Computed values

r²SCAN ΔSCF on r²SCAN+rVV10 geometries predicts that a Hf atom (in C6H16HfN2; bonded to 2 N, and to 2 O of the surface) of the adsorbed product of the step O-H* + O-Hf(NEtMe)3* → (O)2Hf(NEtMe)2* + HNEtMe (earlier: Hf(NEtMe)4 binds at O-H and loses NEtMe as HNEtMe) on (OH + H)/Si(100)-(2×1) (one pair per dimer, all OH on one side of the row) (areal coverage of 0.85 per square nanometer) (remark: not checked against measurements; the product may have lower forms; less sure for a transition metal in a compound) has an initial-state part of the Hf 4f7/2 shift (relative to Hf bonded to 4 N in gaseous Hf(NEtMe)4) of 1.08 eV.
r²SCAN ΔSCF on r²SCAN+rVV10 geometries gives a Hf atom (in Cl2HfO; bonded to O and 2 Cl, and to 2 O of the surface) of the adsorbed product of the step O-HfCl3* + O → O-HfOCl2* + Cl (earlier: HfCl4 binds at O-H and loses Cl as HCl) on (101)-oriented α-cristobalite SiO2 with a single-silanol surface concentration of 4.9 × 10¹⁴ cm⁻² (areal coverage of 0.61 per square nanometer) (remark: not checked against measurements; the product may have lower forms; less sure for a transition metal in a compound) a Hf 4f7/2 XPS shift due to initial-state effects, relative to Hf with 4 bonded Cl neighbors in HfCl4 vapor of -0.66 eV.
r²SCAN ΔSCF on r²SCAN+rVV10 geometries predicts that a Hf atom (bonded to 4 Cl and H) of intact adsorbed HfCl4 on Si0.5Ge0.5(100)-(2×1):H with one H per dimer atom (areal coverage of 0.82 per square nanometer) (remark: not checked against measurements; one random arrangement of the alloy; less sure for a transition metal in a compound) has a Hf 4f7/2 XPS shift due to initial-state effects, relative to Hf with 4 bonded Cl neighbors in HfCl4 vapor of -0.36 eV.